{"formula": "Pd9NiAg2", "sg": "P4/mmm", "case": "-3% biaxial strain in the (001) plane, other dimensions held", "xc": "TM", "density of states within about 0.4 eV of the Fermi energy [states/eV per atom]": 1.089, "near-EF spin polarization [%]": -21.21}
{"formula": "ordered HfZr₀.₂₅Ti₀.₇₅O", "sg": "Cm, #8", "case": "+0.8% biaxial strain in the (010) plane", "xc": "DFT-PBEsol", "density of states within about 0.4 eV of the Fermi energy [states/eV per atom]": 0.385, "E(ε) − E(0) [meV atom⁻¹]": 1.966, "mean in-plane stress (negative in compression) [GPa]": 2.949}
{"formula": "Cr3Hf2Ta3C8", "sg": "P2/m", "xc": "DFT-HSE06", "density of states within about 0.4 eV of the Fermi energy [states/eV per atom]": 0.175, "near-EF spin polarization [%]": 29.46, "largest local magnetic moment (spin contribution) [μB]": 2.438}
{"formula": "CrNi₂Pd", "sg": "F222, #22", "xc": "DFT-PBEsol", "density of states within about 0.4 eV of the Fermi energy [states/eV per atom]": 1.165, "largest local magnetic moment (spin contribution) [μB]": 1.941}
{"formula": "WTi2S2Se2Te2", "sg": "P3m1", "xc": "rVV10", "density of states within about 0.4 eV of the Fermi energy [states/eV per atom]": 0.588}
{"formula": "InNi₂Sn₃", "sg": "P4₂/mcm, #132", "xc": "DFT-PBEsol", "density of states within about 0.4 eV of the Fermi energy [states/eV per atom]": 0.365, "highest Γ-point phonon frequency of the simulation cell [cm-1]": 196.2, "relative energy vs. Pn3̄m ordering [meV atom⁻¹]": 5.027}
{"formula": "ordered Nb₀.₅Ta₀.₅S₀.₂₅Se₁.₇₅", "sg": "P3m1, #156", "xc": "HSE06+D3(BJ)", "density of states within about 0.4 eV of the Fermi energy [states/eV per atom]": 0.415}
{"formula": "Cu₄Nb₃Ru₅", "sg": "Pmmm, #47", "xc": "DFT-HSE06", "density of states within about 0.4 eV of the Fermi energy [states/eV per atom]": 0.494}